First-principles data

Q: What does r2SCAN with semicore states give for an O atom (bonded to 2 In, 1 Ga and 1 Zn at 1.94 to 2.32 Å) in amorphous In-Ga-Zn oxide (In:Ga:Zn = 2:1:1) (defect-free, quenched sample 1) (remark: such values missed their lab check; a learned potential made the glass)?
A: The ¹⁷O quadrupolar coupling constant C_Q is 2.36 MHz.

Q: What does r2SCAN give for the 11 non-hydroxyl O atoms (those within 4 Å of the defect) at interstitial H (charge -1; as a hydroxyl; nearest metals Ga at 2.2 Å, Zn at 2.4 Å, Ga at 2.4 Å, In at 2.9 Å and Ga at 3.0 Å) in amorphous InGaZnO4 (remark: not checked against measurements; a learned potential made the glass; metals trap two of the electrons, and in HSE06 such forms are almost never as stable as charge +1; includes a lasting rearrangement of the glass; without the cell's charged background, about 0.2 eV higher per unit of positive charge)?
A: The average initial-state O 1s BE shift vs. the same atoms in the defect-free cell is -0.11 eV.

Task: estimate the scalar-relativistic LDA result for an isolated pair of neutral Ba and W atoms (lowest electronic state found, classical scattering by the repulsive part of the potential, by centre-of-mass energy) (remark: not checked against measurements).
Answer: σ$_{m}$ at 100 eV 5.66 Å², σ$_{m}$ at 300 eV 3.73 Å², σ$_{m}$ at 1000 eV 2.16 Å² and σ$_{m}$ at 3000 eV 1.22 Å²

Q: What does r2SCAN on HSE06 geometries give for Ti on Hf's site in monoclinic HfO2 (P21/c) (charge +1, spin 1/2, about C1 symmetry, nucleus: O with 1 Ti at 1.88 Å and 2 Hf at 2.16 to 2.21 Å, 2.6 Å from the atom with the most spin) (remark: in a test radical the isotropic part was over 25% off the all-electron value)?
A: The isotropic part of the ¹⁷O hyperfine tensor is -17.9 MHz and the anisotropic ¹⁷O hyperfine coupling constant b (A∥ = a + 2b) is -16.7 MHz.

Q: What does r2SCAN+rVV10 give for a gain peak (mostly the antisymmetric deformation of CH3 bonded to N) in the infrared difference spectrum (after less before, reacting groups only, field normal to the surface, 20 cm-1 line width) of the step O-H* + SiMe3(NMe2) → O-SiMe2(NMe2)* + CH4 on amorphous SiO2 with 4.1 OH per nm² (1.5 nm² cell) (remark: such values missed their lab check in r2SCAN+rVV10; one small patch, and a learned potential made the glass; noisy force constants; the product may have lower forms)?
A: The harmonic vibrational frequency is 1486 cm⁻¹.

Q: What does HSE06 ΔSCF on r2SCAN+rVV10 geometries give for an Al atom (bonded to 3 Cl, and to O of the surface) of intact adsorbed AlCl3 on amorphous Al$_{2}$O$_{3}$ with 7.2 OH groups/nm² (coverage 0.90 per nm²) (remark: its lab check passed, but had no case like this; one small patch, and a learned potential made the glass; the surface is metastable, as it has a lower form; a bond of the surface opens)?
A: The aluminum 2p3/2 core-electron binding energy shift (ΔCEBE) from the same level in the substrate is 0.84 eV.

Task: estimate the r2SCAN+rVV10 on rev-vdW-DF2 geometries result for an ordered monolayer of the sulfonic acid C8H18O3S (R-SO3H → RSO3* + ½ H2, R = octyl) on adsorbate-free Mo(110) surface (3.58 molecules per nm², 1 per cell) (remark: this kind of calculation missed its lab check; such changes were mostly too negative).
Answer: work function difference (coated minus uncoated) -2.85 eV

Q: What does RPBE + transition-state theory with a kT/h prefactor give for a Si dangling bond (backed by two Si and one Ge) near the interface of SiO2 on Si0.5Ge0.5(001) strained to Si (0.8 Å into the Si0.5Ge0.5 from interface 2, total charge 0, reaction: Si• + HF → Si-F + H) (remark: one path at one site in one model; the released atom ends up bonded, not free; not checked against measurements)?
A: The log₁₀ of the forward reaction rate (s⁻¹) including zero-point energy at 125 °C is 1.5, the log₁₀ of the forward reaction rate (s⁻¹) including zero-point energy at 400 °C is 6.4, the log10 of the backward rate constant in s⁻¹, including ZPE correction, at 125 °C is -9.9 and the log10 of the backward rate constant in s⁻¹, including ZPE correction, at 400 °C is -0.4.

Q: What does HSE06 give for N_O in a-Ga$_{2}$O$_{3}$ (at an O site originally bonded to Ga at 1.86 Å, Ga at 1.90 Å, Ga at 1.92 Å) (remark: a learned potential made the glass; not checked against measurements, and a related check on crystals missed; one site in one model)?
A: The (+1/−1) thermodynamic transition level above the valence band edge is 1.84 eV.

Task: estimate the PBE0-D3(BJ) result for the gas-phase reaction InH2(NH2) → InH + NH3 (remark: not checked against measurements).
Answer: ΔH‡ (298 K), one step 199.6 kJ mol⁻¹ and molar entropy of activation for one step at 298 K and 1 bar 3 J/(mol K)

Task: estimate the PBEsol ΔSCF on r2SCAN+rVV10 geometries result for a surface Ru atom (bonded to O and 9 Ru, and to Si of the adsorbate; 1.2 Å below the adsorbate-free surface's top heavy atom) beside intact adsorbed Si2Cl6 on O-precovered Ru(0001) (0.25 ML, hcp sites, 2×2) (coverage 0.99 per nm²) (remark: its lab check passed, but had no case like this; at best metastable, as a reacted form is lower).
Answer: Ru 3d5/2 XPS peak position on a Fermi-referenced binding-energy scale calibrated with one measured line 279.84 eV and ruthenium 3d5/2 core-electron binding energy shift (ΔCEBE) from the same level in the substrate -0.16 eV

Task: estimate the r2SCAN-D4/SMD//B3LYP-D4 with 12 explicit outer waters result for the aqueous equilibrium [Ru(H2O)6]³⁺ + F⁻ ⇌ [RuF(H2O)5]²⁺ + H2O (remark: the same calculation in ωB97M-V/SMD missed its lab check; the method's mean absolute error on like measurements is 1.9 log units).
Answer: log₁₀ K$_{bind}$ (25 °C) 2.1

Task: estimate the PBEsol on HSE06 geometries result for Ti on Si's site in diamond cubic Si (Fd-3m) (charge -1, spin 1/2, about D2d symmetry, nucleus: Si with 4 Si at 2.33 to 2.36 Å, 3.89 Å from the atom with the most spin, mean of 8 alike) (remark: sensitive to the k-mesh).
Answer: spin density integrated over the atom's Voronoi cell 0.007 electrons

Q: What does RPBE give for Al substituting for Ni at the coincidence interface of NiAl(110) with bcc Ta(110) (one antisite atom per 0.70 nm², matched at 2:3 surface cells, rotated by 0°, Ta strained by 0.1% and 0.1%) (remark: the same calculation in r2SCAN missed its lab check; an idealized interface, with no sites tried inside the Ta; the conductor would break within itself first)?
A: The change in work of separation per antisite atom (Rice–Wang), antisite on the Ta fracture surface, negative for embrittlement is -0.02 eV.

Task: estimate the HSE06 result for the point defect Cu$_{Si}$ in sinoite (disilicon dinitride oxide) (charge -2, spin 1/2, about C1 symmetry, nucleus: Si with 1 O at 1.63 Å and 3 N at 1.65 to 1.74 Å, 2.98 Å from the atom with the most spin) (remark: the isotropic part lacks core polarization).
Answer: smallest-magnitude principal value of the ²⁹Si hyperfine tensor 4.74 MHz, intermediate-magnitude principal value of the ²⁹Si hyperfine tensor 5.18 MHz and largest-magnitude principal value of the ²⁹Si hyperfine tensor 6.36 MHz

Q: What does RPBE//rev-vdW-DF2 give for the reaction Al(N(CH3)2)(EtCp)* → Al(EtCp)* + N(CH3)2* on Al-terminated RuAl(100) (remark: this method puts whole depositions too far uphill)?
A: The energy change of the surface reaction, each species adsorbed on its own is 0.57 eV.